Calculations on InB3N3P (space group Amm2) (at 6 GPa) with WC yield a calculated E_g of 0.00 eV.
Calculations on NbGe (space group Immm, #71) (+0.75% axial strain in the [100] direction) with DFT (r2SCAN) yield a calculated E_g of 0.00 eV.
With mBEEF, we obtain for Al₂Ga₅InAs₈ (space group C2, #5) (P = 1.5 GPa) a calculated E_g of 1.16 eV.
Calculations on B2PAs (space group R3m) (-1.2% biaxial strain in the (10-10) plane) with WC yield a calculated E_g of 0.86 eV.
Calculations on BeLi₂SiTe₄ (space group C2, #5) with DFT (PBEsol) yield a calculated E_g of 1.37 eV.
With HSE12, we obtain for Li₂GeTe₃ (space group Cm, #8) (Cm-ordered) a calculated E_g of 0.95 eV.
With hybrid DFT (HSE06), we obtain for Na2InGaS4 (space group Amm2) a calculated E_g of 2.67 eV.
With GW (G0W0 from PBE), we obtain for AlGa₂ScN₄ (space group Pm, #6) (sheared by +6.75% between the [100] and [010] axes) a calculated E_g of 3.69 eV.